Simulation summary

We ran LAK on r2SCAN geometries on a Ga atom (bonded to 5 O; 2.51 Å from the defect) at interstitial H (charge +1; as a hydroxyl; nearest metals Ga at 2.5 Å, In at 2.5 Å, Ga at 2.8 Å, Zn at 2.9 Å and In at 2.9 Å) in amorphous In-Ga-Zn oxide (In:Ga:Zn = 2:1:3) (remark: such values missed their lab check; a learned potential made the glass) and found that its gallium-71 quadrupolar coupling C_Q is -7.9 MHz. We ran HSE06 on Ir on a lattice site (Ir_C) in cubic carbon (space group Fd-3m, #227) (charge 0, spin 1/2, about C3v symmetry, nucleus: Ir with 12 C at 1.84 to 2.58 Å, part of the defect and with the most spin) (remark: transition-metal guests' couplings missed their lab check; much of the isotropic part may be the PAW potential's error; the PAW potential made test molecules' isotropic parts too large; the orbital term is left out, and may be large; the isotropic part lacks core polarization; in a test radical the isotropic part was over 25% off the all-electron value) and found that its isotropic ¹⁹³Ir hyperfine coupling a is 2.85 MHz. We ran r2SCAN molecular dynamics on a recoiling Se atom in WSe2 (2H polytype, bonded to 3 W, 150-atom cell at 0 K, at r2SCAN+rVV10's lattice, kicked about 3° off [10-10], 65° from pointing at a bonded neighbour, on a line that passes 1.5 Å from the W atom 3.9 Å ahead) and found that its peak displacement of the struck atom (24.8 eV recoil) is 3.90 angstrom, its peak displacement of the struck atom (29.7 eV recoil) is 4.78 angstrom, its peak displacement of the struck atom (35.7 eV recoil) is 5.33 angstrom, its peak displacement of the struck atom (42.8 eV recoil) is 5.86 angstrom, its peak displacement of the struck atom (46.9 eV recoil) is 7.03 angstrom and its peak displacement of the struck atom (51.4 eV recoil) is 7.00 angstrom. When an ordered monolayer of the carboxylic acid C9H18O2 (R-COOH → RCOO* + ½ H2, R = octyl) on bare Pd(111) is calculated with optB88-vdW on rev-vdW-DF2 geometries (remark: this kind of calculation missed its lab check; r2SCAN+rVV10's magnetism here may be an artefact), the optimal packing density among 3.81, 4.36 and 5.09 (lowest energy per molecule) is 3.81 molecules/nm².